Al1 B7 N8 (P3m1), (0001)-plane biaxial strain: -1%
functional: r2SCAN
unit cell dimension a: 2.593 Å
lattice parameter c: 17.39 Å
calculated density: 3.519 g/cm^3
avg. NN distance rNN: 1.574 Å
shortest B–X distance (X in the first shell): 1.532 Å
largest B–ligand distance in the first coordination shell: 1.590 Å

Ag1 Cu1 Zr2 (P4mm)
functional: r2SCAN
unit cell dimension a: 3.383 Å
lattice parameter c: 6.528 Å
calculated density: 7.863 g/cm^3
avg. NN distance rNN: 2.818 Å
mean nearest-neighbour (NN) distance of zirconium for a coordination number of 14: 3.139 Å